DFT-r2SCAN gives Mg₃PdPt₂ in Cmmm, No. 65 a main component V_zz of the EFG tensor at Pt of 15.9 ×10²¹ V/m² and an EFG asymmetry (Pt) of 0.02.
DFT-r2SCAN predicts that PdPt₄Au₄ in I4/mmm, No. 139 has a main component V_zz of the EFG tensor at Au of 1.02 ×10²¹ V/m², an EFG asymmetry (Au) of 0.73, a size of the Au NMR quadrupolar coupling C_Q of 13.5 MHz and a highest-frequency Au NQR line of 7.33 MHz.